First-principles data

Task: estimate the r2SCAN+rVV10 result for a Cl atom (in Cl3OW; bonded to W) of reacted WOCl4 (split into Cl3OW (on Mo) and Cl (on Mo)) on adsorbate-free Mo (110) facet (at a coverage of 0.89/nm²) (remark: other products may be lower).
Answer: interatomic distance between bonded Cl and W atoms 2.29 Å and height relative to the topmost heavy atom of the surface before adsorption 3.9 Å

Q: What does r2SCAN+rVV10 give for a Cl atom (bonded to W, and to Al of the surface; one of 4 alike) of intact adsorbed WCl5 on adsorbate-free Al (111) facet (at a coverage of 0.91/nm²) (remark: may be in another magnetic state)?
A: The interatomic distance between bonded Cl and W atoms is 2.59 Å, the distance from adsorbate Cl to the bonded surface Al atom is 2.43 Å and the height relative to the topmost heavy atom of the surface before adsorption is 2.4 Å.